formula, system, functional, remark, result
Ru in place of one Co atom 4.3 Å below the Co/Si-terminated CoSi(100) surface, -, rev-vdW-DF2, this method missed its lab check on pure metals; the clean slab may be magnetic, incorporation energy of Ru in place of Co with respect to crystalline Ru and ferromagnetic crystalline Co 0.35 eV
B substituting for one Rh atom in the first layer of the Rh(100) surface, B shifts off the site during geometry optimization, r2SCAN+rVV10 on rescaled rev-vdW-DF2 geometries, the same calculation in rev-vdW-DF2 missed its lab check on pure metals, formation energy of substitutional B at the Rh site relative to BH3(g) − 3/2 H2(g) and Rh(s) -1.25 eV; ΔE_seg (this site minus the equivalent site at 3.7 Å depth) -1.49 eV
substitutional F at a top-layer Si site of the Si/Ti-terminated Ti5Si3(0001) surface, F shifts off the site during geometry optimization, BEEF-vdW on rescaled rev-vdW-DF2 geometries, "the same calculation in rev-vdW-DF2 missed its lab check on pure metals; metastable, as the impurity lies over 1 eV lower away from the site", E_f(F_Si) vs. HF(g) − 0.5 H2(g) and solid Si 0.05 eV
O in place of one Zr atom 1.1 Å below the Si-terminated ZrSi2(021) surface, "axes c < a < b, O relaxes off the site", RPBE on rescaled rev-vdW-DF2 geometries, "the same calculation in rev-vdW-DF2 missed its lab check on pure metals; metastable, as the impurity lies over 1 eV lower away from the site", "incorporation energy of O in place of Zr (vs. gaseous H2O less H2 for O, crystalline Zr for the removed atom) 3.67 eV; ΔE_seg (this site minus the equivalent site at 4.6 Å depth) -0.82 eV"
Ag in place of one Si atom in the top plane of the Ni/Si-terminated NiSi(111) surface, axes b < a < c, RPBE on rescaled rev-vdW-DF2 geometries, the same calculation in rev-vdW-DF2 missed its lab check on pure metals, "substitution energy E_sub (Ag on the Si site, elemental solid reference states) 0.59 eV; ΔE_seg (this site minus the equivalent site at 4.9 Å depth) -1.23 eV"
Ga in place of one Si atom 4.5 Å below the Si-terminated hexagonal MoSi2(10-11) surface, -, RPBE on rescaled rev-vdW-DF2 geometries, the same calculation in rev-vdW-DF2 missed its lab check on pure metals, formation energy of substitutional Ga at the Si site relative to GaH3(g) − 3/2 H2(g) and Si(s) -0.58 eV
"P-doped Pd(111) (one substitutional dopant, site 2.3 Å below the surface)", P shifts off the site during geometry optimization, rev-vdW-DF2, this method missed its lab check on pure metals, formation energy of substitutional P at the Pd site relative to PH3(g) − 3/2 H2(g) and Pd(s) -1.51 eV; ΔE_seg (this site minus the equivalent site at 4.5 Å depth) -0.23 eV
W in place of one Co atom 0.7 Å below the Si-terminated CoSi2(111) surface, -, RPBE on rescaled rev-vdW-DF2 geometries, the same calculation in rev-vdW-DF2 missed its lab check on pure metals; the thin clean slab is slightly more stable with its upper planes slid, incorporation energy of W in place of Co with respect to crystalline W and ferromagnetic crystalline Co 1.96 eV; ΔE_seg (this site minus the equivalent site at 3.8 Å depth) -0.46 eV
substitutional Cu on the Ta site 3.7 Å below the N-terminated ε-TaN(10-11) surface, -, RPBE on rescaled rev-vdW-DF2 geometries, the same calculation in rev-vdW-DF2 missed its lab check on pure metals, "substitution energy E_sub (Cu on the Ta site, elemental solid reference states) 4.12 eV"
B substituting for one Si atom at a depth of 4.4 Å in Si-terminated tetragonal WSi2(112), -, RPBE on rescaled rev-vdW-DF2 geometries, the same calculation in rev-vdW-DF2 missed its lab check on pure metals, formation energy of substitutional B at the Si site relative to BH3(g) − 3/2 H2(g) and Si(s) 0.85 eV
Ge in place of one Ru atom in the top plane of the Ru(10-10) surface, -, BEEF-vdW on rescaled rev-vdW-DF2 geometries, the same calculation in rev-vdW-DF2 missed its lab check on pure metals, "substitution energy E_sub (Ge on the Ru site, elemental solid reference states) -1.69 eV; ΔE_seg (this site minus the equivalent site at 4.6 Å depth) -1.95 eV"
Sn substituting for one Ir atom in the outermost plane of stepped Ir(211), -, RPBE on rescaled rev-vdW-DF2 geometries, the same calculation in rev-vdW-DF2 missed its lab check on pure metals, formation energy of substitutional Sn on the Ir site (relative to bulk solid α-Sn and Ir) -2.07 eV; ΔE_seg (this site minus the equivalent site at 4.6 Å depth) -2.97 eV
P substituting for one Ta atom at a depth of 4.2 Å in Si-terminated TaSi2(10-12), P shifts off the site during geometry optimization, r2SCAN+rVV10 on rescaled rev-vdW-DF2 geometries, "the same calculation in rev-vdW-DF2 missed its lab check on pure metals; metastable, as a structure with a displaced host atom lies lower", formation energy of substitutional P at the Ta site relative to PH3(g) − 3/2 H2(g) and Ta(s) 4.13 eV
tantalum incorporated at one Si lattice site 4.4 Å beneath the Si-terminated (111) surface of TiSi2 (C54), a < b < c setting, RPBE on rescaled rev-vdW-DF2 geometries, the same calculation in rev-vdW-DF2 missed its lab check on pure metals; the clean surface is partly reconstructed, "substitution energy E_sub (Ta on the Si site, elemental solid reference states) 1.49 eV"
substitutional H at the Ni site 4.2 Å below the Al/Ni-terminated NiAl(110) surface, "H sits at the side of the vacancy, whose formation is included", BEEF-vdW on rescaled rev-vdW-DF2 geometries, the same calculation in rev-vdW-DF2 missed its lab check on pure metals, "substitution energy (H taken from gaseous ½ H2, Ni returned to ferromagnetic solid Ni) 1.72 eV"
"Cu-doped Mo(111) (one substitutional dopant, site 2.5 Å below the surface)", -, RPBE on rescaled rev-vdW-DF2 geometries, the same calculation in rev-vdW-DF2 missed its lab check on pure metals, "substitution energy E_sub (Cu on the Mo site, elemental solid reference states) 1.33 eV"
substitutional copper on an tungsten site in a-Ru46W28N26, mean of the per-site values, RPBE on r2SCAN geometries, not checked against measurements; a learned potential made the glass; only 2 sites gave a value, "formation energy of the substitutional atom, bulk Cu and W references 1.30 eV"
Ru in place of one Sc atom 4.9 Å below the Al/Sc-terminated Al3Sc(111) surface, -, rev-vdW-DF2, this method missed its lab check on pure metals, "substitution energy E_sub (Ru on the Sc site, elemental solid reference states) 1.62 eV"
W in place of one Ni atom 0.7 Å below the Ni-terminated δ-Ni2Si(100) surface, axes b < a < c, BEEF-vdW on rescaled rev-vdW-DF2 geometries, the same calculation in rev-vdW-DF2 missed its lab check on pure metals; the clean slab may be magnetic, incorporation energy of W in place of Ni with respect to crystalline W and ferromagnetic crystalline Ni 2.33 eV
"I-doped Cu(100) (one substitutional dopant, site 3.6 Å below the surface)", -, rev-vdW-DF2, this method missed its lab check on pure metals, E_f(I_Cu) vs. HI(g) − 0.5 H2(g) and solid Cu 2.31 eV; ΔE_seg (this site minus the equivalent site at 5.4 Å depth) 0.09 eV
Ag_Cu defect 3.5 Å beneath the Al-terminated (001) surface of θ-CuAl2, -, rev-vdW-DF2, this method missed its lab check on pure metals, "substitution energy E_sub (Ag on the Cu site, elemental solid reference states) 0.73 eV"
Ge substituting for one Pt atom at a depth of 1.0 Å in Si-terminated PtSi(011), "b < a < c setting, Ge relaxes off-site", BEEF-vdW on rescaled rev-vdW-DF2 geometries, the same calculation in rev-vdW-DF2 missed its lab check on pure metals, "substitution energy E_sub (Ge on the Pt site, elemental solid reference states) 1.66 eV; ΔE_seg (this site minus the equivalent site at 4.0 Å depth) -1.43 eV"
Ga in place of one Ru atom 2.1 Å below the Al/Ru-terminated RuAl(110) surface, -, BEEF-vdW on rescaled rev-vdW-DF2 geometries, the same calculation in rev-vdW-DF2 missed its lab check on pure metals, formation energy of substitutional Ga at the Ru site relative to GaH3(g) − 3/2 H2(g) and Ru(s) -1.10 eV; ΔE_seg (this site minus the equivalent site at 4.2 Å depth) -0.38 eV
"As-doped Pt(111) (one substitutional dopant, site 4.6 Å below the surface)", -, RPBE on rescaled rev-vdW-DF2 geometries, the same calculation in rev-vdW-DF2 missed its lab check on pure metals, formation energy of substitutional As at the Pt site relative to AsH3(g) − 3/2 H2(g) and Pt(s) -0.45 eV
Ga substituting for one Nb atom at a depth of 4.1 Å in Si-terminated NbSi2(10-12), -, BEEF-vdW on rescaled rev-vdW-DF2 geometries, the same calculation in rev-vdW-DF2 missed its lab check on pure metals, formation energy of substitutional Ga at the Nb site relative to GaH3(g) − 3/2 H2(g) and Nb(s) 2.60 eV
substitutional N at the Ir site 2.3 Å below the Al/Ir-terminated IrAl(110) surface, N shifts off the site during geometry optimization, BEEF-vdW on rescaled rev-vdW-DF2 geometries, the same calculation in rev-vdW-DF2 missed its lab check on pure metals, formation energy of substitutional N at the Ir site relative to NH3(g) − 3/2 H2(g) and Ir(s) 3.56 eV; ΔE_seg (this site minus the equivalent site at 4.4 Å depth) -0.38 eV
single Zn_Al defect 1.1 Å beneath the Al-terminated Al3Ti(110) surface, -, rev-vdW-DF2, this method missed its lab check on pure metals, "substitution energy E_sub (Zn on the Al site, elemental solid reference states) 0.53 eV; ΔE_seg (this site minus the equivalent site at 4.0 Å depth) -0.03 eV"
Ni substituting for one W atom in the first layer of the W(110) surface, -, BEEF-vdW on rescaled rev-vdW-DF2 geometries, the same calculation in rev-vdW-DF2 missed its lab check on pure metals, "substitution energy E_sub (Ni from FM bulk Ni, W to bulk W) 0.01 eV; ΔE_seg (this site minus the equivalent site at 4.4 Å depth) -1.08 eV"
Ga_Co in FM Co(0001) (site depth 1.9 Å), -, RPBE on rescaled rev-vdW-DF2 geometries, the same calculation in rev-vdW-DF2 missed its lab check on pure metals, "E_sub (Ga from GaH3(g) − 3/2 H2(g), Co to FM bulk Co) -1.26 eV; ΔE_seg (this site minus the equivalent site at 4.0 Å depth) 0.16 eV"
Pt in place of one Mo atom 2.4 Å below the Si-terminated Mo3Si(110) surface, -, BEEF-vdW on rescaled rev-vdW-DF2 geometries, the same calculation in rev-vdW-DF2 missed its lab check on pure metals, "substitution energy E_sub (Pt on the Mo site, elemental solid reference states) 0.72 eV; ΔE_seg (this site minus the equivalent site at 4.1 Å depth) -0.41 eV"
Si substituting for one Nb atom in the first layer of the Nb(110) surface, -, BEEF-vdW on rescaled rev-vdW-DF2 geometries, the same calculation in rev-vdW-DF2 missed its lab check on pure metals, "substitution energy E_sub (Si on the Nb site, elemental solid reference states) -1.31 eV; ΔE_seg (this site minus the equivalent site at 4.6 Å depth) -0.25 eV"
Ni in place of one Al atom in the top plane of the Al/Co-terminated CoAl(110) surface, -, r2SCAN+rVV10 on rescaled rev-vdW-DF2 geometries, the same calculation in rev-vdW-DF2 missed its lab check on pure metals; the slab may have a lower magnetic state, "substitution energy E_sub (Ni from FM bulk Ni, Al to bulk Al) 2.03 eV; ΔE_seg (this site minus the equivalent site at 4.1 Å depth) -0.05 eV"